DFT results

Within DFT (r2SCAN), Cd3HgSb4As3P in R3m, no. 160 is found to have a density of 7.055 g/cm³, a mean distance to the nearest neighbour of 2.785 Å, a lattice constant a of 7.750 Å, a lattice constant c of 17.38 Å, a mean distance from As to its 6 nearest neighbours of 2.846 Å and a mean distance from P to its 6 nearest neighbours of 2.793 Å.
Within DFT (r2SCAN), Au8SeF6 in R-3, no. 148 (remark: doubtful: two programs disagree under PBEsol) is found to have a density of 12.20 g/cm³, a mean distance to the nearest neighbour of 2.304 Å and a lattice constant c of 12.94 Å.